DFT results

r2SCAN+rVV10 run on C6H8Li2O4 (space group P-1) finished: Pugh ratio (K/G) = 1.78, speed of longitudinal sound waves = 4.35 km/s, shear-wave speed cs = 2.47 km/s, Debye velocity = 2.74 km/s, ΘD = 397 K, glass limit of κ_lat = 1.2 W/m-K
r2SCAN meta-GGA run on Fe4NiRh5 (space group P4/mmm) finished: Drude plasma energy ħΩ_p = 5.04 eV, square root of the mean-square Fermi velocity = 5.20 ×10⁵ m/s, interconnect figure of merit ρλ = 14.2 ×10⁻¹⁶ Ω m², plasma frequency along the direction where it is lowest = 4.68 eV, largest intraband plasma frequency = 5.21 eV, ρλ product along the best axis = 11.8 ×10⁻¹⁶ Ω m²